Computed values

* Nb2Au (P4/nmm): AM05 density of states N(E) averaged over approximately EF ± 0.4 eV 0.829 states/eV per atom